Simulation summary

r2SCAN+rVV10, against HSE06's band edges gives the H_i defect in monoclinic RuP2O6 in C2/c an acceptor energy level EA measured from the top of the valence band of 1.17 eV, a depth of the defect's deepest level from the nearer band edge of 1.17 eV and an E_f(H_i⁺, EF = E_VBM) of 1.12 eV. HSE06+D3 gives K7AsS2 in P63/mmc a calculated Eg^dir of 1.34 eV, a calculated Eg^SOC of 1.05 eV, a ρ of 2.07 g/cm3 and a formation energy with respect to competing phases of 37 meV atom⁻¹.